DFT results

[r²SCAN+rVV10] Ca3V2O8 (201) covered by TiAl3 (112): shortest distance across the interface = 1.81 angstrom, interface dipole barrier = 0.390 eV
[r²SCAN with hybrid band edges] a-Zr0.8La0.2O1.9 deposited on GaN (remark: a learned potential made the glass): VBO (semiconductor relative to the insulator) = 1.17 eV
[HSE06 with spin–orbit coupling] interface of InAs with In0.8125Al0.125Ga0.0625As (substrate: GaP0.1875Sb0.8125(001)): CBO (second layer relative to the first layer) = 0.175 eV, VBO (first layer relative to the second layer) = 0.119 eV, calculated band gap of the first layer = 0.315 eV, calculated band gap of the second layer = 0.609 eV
[r²SCAN+rVV10] Fm-3m Tl2PtCl6(100) on P21/c La2SiO5(010): interfacial work of separation = 0.452 J/m^2, shortest distance across the interface = 2.31 angstrom, interface dipole barrier = -0.0276 eV
[r²SCAN+rVV10 with HSE06 band edges] Pnma Ba3GeO(010) on Pm-3m LaAlO3(100): VBO (film relative to the substrate) = 3.69 eV, CBO (film relative to the substrate) = -0.598 eV
[r²SCAN+rVV10 with HSE06 band edges] I4/mmm Sr2TiO4(001) on Fm-3m RbH(100): VBO (film relative to the substrate) = -0.278 eV, CBO (film relative to the substrate) = -0.645 eV
[r²SCAN+rVV10] R3m GeTe(11-20) on F-43m BN(100): interfacial work of separation = 0.925 J/m^2, shortest distance across the interface = 1.89 angstrom
[r²SCAN+rVV10 with HSE06 band edges] SnO (001) on a BeO2H2 (011) substrate: VBO (film relative to the substrate) = 4.06 eV, CBO (film relative to the substrate) = -3.30 eV